Computed values

| formula | symmetry | case | theory | remark | result |
|---|---|---|---|---|---|
| rhombohedral Ba2Pd6AlSb (11-20) surface | R-3m, no. 166 | 13.7 Å thick film | r2SCAN+SOC | doubtful: the cells may differ in a second way, such as a distortion that only some of them made, so their differences needn't come from the stated change | density of states within about 0.2 eV of the Fermi level 0.419 states/eV per atom |
| LaCuIn3 | I4mm | - | GAM | - | density of states within about 0.2 eV of the Fermi level 0.348 states/eV per atom |
| Mg3IrAu2 | P4/mmm | - | r2SCAN+SOC | - | density of states within about 0.2 eV of the Fermi level 0.279 states/eV per atom |
| ZrRhGa | P-62m | - | vdW-DF2 | - | density of states within about 0.2 eV of the Fermi level 0.609 states/eV per atom |
| Zr5Ru | C2/m | - | optB88-vdW | - | density of states within about 0.2 eV of the Fermi level 1.225 states/eV per atom |
| tetragonal VW8 | I4/mmm, no. 139 | - | r²SCAN | - | density of states within about 0.2 eV of the Fermi level 0.381 states/eV per atom |
| monoclinic CsBiN (010) surface | C2/m, no. 12 | 8.1 Å thick film | vdW-DF3-opt2 | - | density of states within about 0.2 eV of the Fermi level 0.773 states/eV per atom |
| BaAg2InSe4 | I-42m | (100) surface, 7.2 Å film | r2SCAN+D3(BJ)-ATM+SOC | - | density of states within about 0.2 eV of the Fermi level 0.780 states/eV per atom |
| monoclinic Fe4Pt2Pd2Ni | C2/m, no. 12 | - | r²SCAN | - | density of states within about 0.2 eV of the Fermi level 0.616 states/eV per atom; spin polarisation near the Fermi level -58.03 %; largest spin moment on one atom 3.260 μB |
| tetragonal ZrTaIr2 | P4/mmm, no. 123 | - | GGA-PBEsol | - | density of states within about 0.2 eV of the Fermi level 0.801 states/eV per atom; mean Fermi velocity 4.168 10⁵ m/s; shear modulus (Hill average) 77.94 GPa; Young's modulus (Hill average) 210.6 GPa; elastic constant C11 317.2 GPa; elastic constant C12 165.4 GPa |
| TiW2Mn | - | (110) film, roughly 9 angstroms thick | GGA-PBEsol | - | density of states within about 0.2 eV of the Fermi level 0.938 states/eV per atom; spin polarisation near the Fermi level -11.35 %; largest spin moment on one atom 2.014 μB |
| rhombohedral IrPtTe6 (11-20) surface | R-3, no. 148 | 13.1 Å thick film | GGA-PBEsol | - | density of states within about 0.2 eV of the Fermi level 0.498 states/eV per atom |